Simulation summary

## antiperovskite Ti3InN
HSEsol results
calculated bandgap: 0.00 eV